DFT results

monoclinic Cu2SiS3 by HSE06 + spin-orbit coupling -> intrinsic S(900 K) along the σ_max axis -506 μV K⁻¹, zero-doping Seebeck coefficient at 900 K in the second most conductive principal direction 636 μV K⁻¹, S (undoped, third-best conducting axis, 900 K) -60 μV K⁻¹
CdSnSbAs (I2_12_12_1, no. 24) by HSE06 + spin-orbit coupling -> undoped conductivity σ along lattice vector c divided by scattering time τ at 300 K 0.38 ×10¹⁸ per Ω m s, undoped conductivity σ along lattice vector c divided by scattering time τ at 600 K 1.0 ×10¹⁸ per Ω m s, undoped conductivity σ along lattice vector c divided by scattering time τ at 900 K 2.0 ×10¹⁸ per Ω m s
SnB2O3F2 (P31m, no. 157) by r2SCAN+rVV10 -> per-axis rms displacement of Sn atoms from equilibrium at 0 K 0.038 Å, per-axis rms displacement of B atoms from equilibrium at 0 K 0.050 Å, per-axis rms displacement of O atoms from equilibrium at 0 K 0.052 Å, per-axis rms displacement of F atoms from equilibrium at 0 K 0.057 Å
LaIrAs (I4_1md, no. 109) by PBEsol + spin-orbit coupling -> electrical resistivity along the a axis at 300 K 130 micro-ohm cm, ρc(300 K) 130 micro-ohm cm
MgSiTeO6 (P-31c, no. 163) by r2SCAN meta-GGA -> phonon free energy at 50 K 87 meV atom⁻¹, phonon free energy at 100 K 87 meV atom⁻¹, phonon free energy at 200 K 82 meV atom⁻¹, phonon free energy at 298 K 71 meV atom⁻¹, phonon free energy at 600 K 8 meV atom⁻¹, phonon free energy at 1000 K -129 meV atom⁻¹
CoSb2S2O4F12 (P-1) by r2SCAN+U+rVV10 -> specific heat at constant volume at 298 K 0.624 J/(g K)
NbOBr3 (P-42_1m, no. 113) by r2SCAN+rVV10 -> largest phonon frequency in the Brillouin zone 913 cm⁻¹, frequency of the highest longitudinal optical (LO) mode at the Γ point 820 cm⁻¹, DOS-weighted average phonon frequency ωav 195 cm⁻¹, Debye temperature from the mean phonon frequency 375 K, widest phononic band gap 274 cm⁻¹, zero-point vibrational energy 36.3 meV atom⁻¹
La3Ga5NbO14 (C2, no. 5) by r2SCAN and HSE06 -> vibrational frequency with the highest IR intensity 500 cm⁻¹, band strength A of the most intense IR absorption 1486 km/mol, total infrared absorption intensity 17398 km/mol, highest polar LO phonon frequency 746 cm⁻¹
BaDyFe4O7 (P1, no. 1) by r2SCAN+U and HSE06 -> highest polar LO phonon frequency 649 cm⁻¹
cubic perovskite CsSrF3 by r2SCAN meta-GGA -> E_hull 18 meV atom⁻¹, E_coh per atom 4.69 eV/atom, density 4.26 g/cm3
BaLa(BO3)2 (C2/c) by r2SCAN meta-GGA (remark: may be too low, without LO-TO splitting) -> largest phonon frequency in the Brillouin zone 1246 cm⁻¹
NaBa4B3N6 (Im-3m, no. 229) by r2SCAN meta-GGA -> E_hull 0.0 meV atom⁻¹, E_coh per atom 5.22 eV/atom, density 4.62 g/cm3; vs lab value: density = 4.61 g/cm³ (cubic, calculated from X-ray cell)